compound, space group, case, theory, wavenumber of the lowest-lying optical phonon at the Brillouin zone centre (negative if imaginary) [cm^-1]
KMgBi, P4/nmm, +2.25% [100]/[001] shear strain, PET-OMAD-S (machine-learned potential), 51.48